Simulation summary

Fe₅K₂Se₅ [I4/m, tetragonal]
functional: DFT-r2SCAN
modulus of elasticity in shear: 17 GPa
modulus of elasticity: 42 GPa

chalcopyrite CuInS2 [I-42d]
functional: DFT-r2SCAN
modulus of elasticity in shear: 27 GPa
modulus of elasticity: 73 GPa